First-principles data

With r²SCAN, we obtain for KSi2O4(OH) (space group C2/m) an average volume per atom of 13.7 Å^3/atom.
With r²SCAN, we obtain for BaZn2Ga (space group R-3m) an electric field gradient V_zz at Ba of -7.94 ×10²¹ V/m², a Ba quadrupolar asymmetry parameter η_Q of 0.00, a magnitude of e²qQ/h at the Ba site of 45.3 MHz, a position of the highest-frequency peak in the barium NQR spectrum of 22.7 MHz, an electric field gradient V_zz at Zn of 4.75 ×10²¹ V/m² and a Zn quadrupolar asymmetry parameter η_Q of 0.00.
Calculations on K3Ca2SbO6 (space group C2/m) with r²SCAN shifted to the HSE06 gap yield an index of refraction at 589 nm for light polarized perpendicular to the ab-plane of 1.76, a refractive index along the a axis at 589 nm of 1.79 and a b-axis refractive index at 589 nm of 1.79.
Calculations on C9H12ClN3O4 (space group P-1) with r²SCAN+rVV10 yield a mean net atomic charge of C from Bader analysis of 0.34 e, a mean net atomic charge of H from Bader analysis of 0.27 e, a mean net atomic charge of O from Bader analysis of -0.87 e, a mean net atomic charge of N from Bader analysis of -0.72 e and a mean net atomic charge of Cl from Bader analysis of -0.75 e.
Calculations on K2Mg3GeAs4 (space group C222) with r²SCAN+rVV10 yield an energy above hull (E_hull) of 37 meV/atom, an E_coh per atom of 3.00 eV atom⁻¹ and a mass density of 3.36 g cm⁻³.
With r²SCAN, we obtain for Rh6In2N (space group Fm-3m) an absorption cross section per unit volume of a small sphere in water from 400 to 700 nm of 15 μm²/μm³ and an absorption cross section per unit volume of a small sphere in water from 700 to 1350 nm of 3.1 μm²/μm³.
With r²SCAN, we obtain for Y2GaGe2 (space group P4/mbm) (remark: metallic, and in good metals electrons carry most of the heat) a K/μ of 3.01, a longitudinal speed of sound of 4.21 km/s, a transverse wave speed c_T of 2.02 km/s, a v_m of 2.27 km/s, a Debye temperature T_D of 243 K and a minimum lattice thermal conductivity of 0.59 W/(m·K).
With r²SCAN, we obtain for Li3B5O8(OH)2 (space group P41212) an energy above hull (E_hull) of 0.0 meV/atom, an E_coh per atom of 5.80 eV atom⁻¹ and a mass density of 2.33 g cm⁻³.
With r²SCAN, we obtain for Ca3MnAl3Si2 (space group P-62m) a ⟨V_Bader⟩(Ca) of 13.6 Å3, a ⟨V_Bader⟩(Mn) of 23.6 Å3, a ⟨V_Bader⟩(Al) of 17.8 Å3 and a ⟨V_Bader⟩(Si) of 33.4 Å3.
Calculations on YMgGa4 (space group Immm) with r²SCAN yield a lightness in the CIE L*a*b* color space of 83, an a* coordinate in CIELAB color space of 0.00, a CIELAB yellow-blue coordinate b* of 0.00 and a C*_ab of 0.00.
With r²SCAN, we obtain for Cr5Fe (space group Cmmm) an elastic stiffness C44 of 114 GPa, an elastic stiffness C55 of 100 GPa and an elastic stiffness C66 of 130 GPa.
With r²SCAN, we obtain for La2Ni6Al (space group P-3m1) a real part ε_1 of the complex permittivity for 633 nm light of -2.2 and an imaginary permittivity ε″ at 633 nm of 24.
With r²SCAN+rVV10, we obtain for La4GeSb2Te (space group P2/m) a tellurium 5s density of states at the Fermi energy per eV per tellurium atom of 0.00 and a tellurium 5p density of states at the Fermi energy per eV per tellurium atom of 0.013.
Calculations on FrYMnSe3 (space group Cmcm) with r²SCAN+rVV10 yield an average volume per atom of 30.9 Å^3/atom.
With r²SCAN, we obtain for HoMn2Ge2 (space group I4/mmm) an average volume per atom of 17.9 Å^3/atom.
Calculations on CoNiB (space group Fdd2) with r²SCAN yield a Co magnetic moment of 0.36 μB, a Ni magnetic moment of 0.18 μB and a B magnetic moment of -0.03 μB.
With r²SCAN+rVV10, we obtain for C5H4CuN2O4 (space group P2_1/c) an electric field gradient V_zz at Cu of -16.0 ×10²¹ V/m², a Cu quadrupolar asymmetry parameter η_Q of 0.07, a magnitude of e²qQ/h at the Cu site of 85.4 MHz and a position of the highest-frequency peak in the copper NQR spectrum of 42.7 MHz.
With r²SCAN+rVV10, we obtain for MnSnSe4 (space group P2/m) a modulus of rigidity (G) of 18.0 GPa, a Young's modulus of 45.8 GPa, a transverse contraction ratio of 0.27, a mass density of 5.62 g cm⁻³, a B of 25.7 GPa and an elastic anisotropy (universal index) of 4.6.
Calculations on Tl3BiPo (space group P21/m) with r²SCAN+rVV10 yield a density of states at the Fermi energy of 0.077 per eV per atom.
Calculations on CaNiIn4 (space group Cmcm) with r²SCAN yield a hyperbolic spectral bandwidth Δ(ħω) of 0.00 eV and an absorptive part ε_2 of the interband dielectric function averaged from 800 to 2500 nm of 43.
With r²SCAN, we obtain for Rb2Cu2TiS4 (space group P42/mcm) a ⟨V_Bader⟩(Rb) of 26.4 Å3, a ⟨V_Bader⟩(Cu) of 14.2 Å3, a ⟨V_Bader⟩(Ti) of 9.6 Å3 and a ⟨V_Bader⟩(S) of 29.2 Å3.
Calculations on C14H6N4O7 (space group P21) with r²SCAN+rVV10 yield a m_e* along a of 10 m_0 and an effective electron mass in the b direction of 10 m_0.
With r²SCAN+U, we obtain for Ca2MnAl2Si4BO16 (space group P-1) a mean net atomic charge of Ca from Bader analysis of 1.65 e, a mean net atomic charge of Mn from Bader analysis of 1.57 e, a mean net atomic charge of Al from Bader analysis of 2.60 e, a mean net atomic charge of Si from Bader analysis of 3.33 e, a mean net atomic charge of B from Bader analysis of 2.44 e and a mean net atomic charge of O from Bader analysis of -1.61 e.
With r²SCAN+rVV10, we obtain for YCl3·6H2O (space group P2/c) an average volume per atom of 10.7 Å^3/atom.